Computed values

DD-r²SCAN run on diamond cubic elemental silicon, Te(Si)-V(Si) complex, μ_tot(q = +1) = 1 μB, μ_tot(q = 0) = 2 μB (remark: the spin is unsure) finished: mass-weighted lattice relaxation ΔQ between the +1 and 0 charge states = 3.40 amu^½ Å, maximum atomic displacement between charge states +1 and 0 = 0.26 Å
DD-r²SCAN run on wurtzite zinc monoxide, V(Zn), μ_tot(q = 0) = 2 μB, μ_tot(q = -1) = 1 μB finished: mass-weighted lattice relaxation ΔQ between the 0 and -1 charge states = 2.64 amu^½ Å, maximum atomic displacement between charge states 0 and -1 = 0.17 Å
r²SCAN run on monoclinic zirconium(IV) oxide [P21/c, #14], Hg(Zr), μ_tot(q = -1) = 1 μB, μ_tot(q = -2) = 0 μB (remark: one charge is never the lowest (negative U)) finished: mass-weighted lattice relaxation ΔQ between the -1 and -2 charge states = 2.48 amu^½ Å, maximum atomic displacement between charge states -1 and -2 = 0.13 Å
r²SCAN run on α-quartz silicon(IV) oxide [P3221, #154], S(O)-V(O) complex, μ_tot(q = 0) = 0 μB, μ_tot(q = -1) = 1 μB (remark: the same atoms are lower as another defect) finished: mass-weighted lattice relaxation ΔQ between the 0 and -1 charge states = 4.34 amu^½ Å, maximum atomic displacement between charge states 0 and -1 = 0.44 Å
DD-r²SCAN run on monoclinic HfO2 [P21/c], interstitial Mo, net spin 1 μB at charge +1 and 0 μB at charge 0 (remark: the spin is unsure) finished: mass-weighted lattice relaxation ΔQ between the +1 and 0 charge states = 2.54 amu^½ Å, maximum atomic displacement between charge states +1 and 0 = 0.14 Å
DD-r²SCAN run on hexagonal gallium mononitride, In(Ga)-V(N) complex, μ_tot(q = +2) = 1 μB, μ_tot(q = +1) = 0 μB finished: mass-weighted lattice relaxation ΔQ between the +2 and +1 charge states = 3.39 amu^½ Å, maximum atomic displacement between charge states +2 and +1 = 0.19 Å
HSE run on an O vacancy near the interface of amorphous SiO2 on amorphous InGaZnO4, 0.8 Å into the amorphous InGaZnO4 from interface 1, at a site bonded to 1 Ga + 1 In + 1 Si (remark: one site in one model; one charge is only metastable; the glass itself may hold the carrier; a lower structure may be missing; this method missed its lab check; includes rebonding) finished: 1D configuration coordinate offset ΔQ, charge states +2/0 = 24.2 amu^½ Å
HSE run on regular carbon-carbon bond close to the polar-face 4H-SiC/SiO2 interface in model 4, 1.1 Å into the 4H-SiC from interface 1, the Si face, (0001), of 4H-SiC against SiO2, at a site bonded to 1 C + 3 Si (remark: one site in one model; one charge is only metastable; this method missed its lab check; includes rebonding) finished: 1D configuration coordinate offset ΔQ, charge states 0/-2 = 4.7 amu^½ Å